Computed values

Ge9C (Cm), neutral Ge interstitial, 30-atom cell, Ge-rich / r²SCAN / defect formation energy 1.84 eV
Ti₂Ir₉Ni (P4/mmm), neutral Hᵢ, 48-atom cell, from the pure elements / PET-OMAD-S (machine-learned potential) / defect formation energy 0.25 eV